Calculated properties

crystal; symmetry; case; method; result
ZrFeSb; F-43m; -; DFT-r2SCAN; formation energy -0.43 eV per atom
HfRu2Ta3O12; Cmm2; -; DFT-r2SCAN; "largest site-resolved magnetic moment 0.49 μB; net magnetization 0.06 T; spin polarization ratio at the Fermi energy (absolute value) 100 %; ferromagnetic stabilization energy relative to the lowest competing magnetic order 8 meV per magnetic atom"
MgPdTeO6; P321; -; DFT-r2SCAN; "crystal density 6.11 g cm⁻³; energy above the lowest-energy combination of other phases 59 meV per atom; cohesive energy of the solid 4.08 eV per atom"
Ge3AsTe4; R-3m; -; r2SCAN+D4; formation energy 0.03 eV per atom
Ba3CrN3; P6_3/m; face: (0 0 1); DFT-r2SCAN; "surface energy γ of the (001) face with its energetically favored termination 0.51 J/m²; Φ_(001) (most stable termination) 2.36 eV"
Ca2BiBr; I4_1/amd; -; r2SCAN+rVV10; "crystal density 4.84 g cm⁻³; energy above the lowest-energy combination of other phases 37 meV per atom; cohesive energy of the solid 3.64 eV per atom"
CaLaGaO4; Pnma; (121) surface; DFT-r2SCAN; ionization potential (IP) 5.45 eV
Ti5N7; P4/mmm; -; DFT-r2SCAN; incompressibility 221 GPa
Li4Fe4V4O15(OH); P1; -; r2SCAN+U; average volume per atom 10.9 A^3/atom
Rb3CuSi4; Pmmn; (110) face; DFT-r2SCAN; surface energy 0.27 J/m²
KScSe2; R-3m; As substitutional on Se (As_Se); the study of a defect (r2SCAN, against HSE06's band edges, with one trapped carrier's self-interaction removed); E_form (mid-gap Fermi level, growth conditions favoring the defect) 0.77 eV
Li4Ho5Ni4Ge6; P4/mbm; -; DFT-r2SCAN; average volume per atom 17.4 A^3/atom
Zn2AlSiPSe4; C222_1; -; DFT-r2SCAN; "shear modulus μ 32 GPa; E 81 GPa"
Zn2TiSnN4; Pmn21; -; DFT-r2SCAN; r2SCAN-calculated ε_inf 6.56
BeGeSi29N40; P1; -; DFT-HSE06; calculated band gap 4.42 eV
MgCdS2; Pna2_1; (100) face; r2SCAN+rVV10; surface energy 0.63 J/m²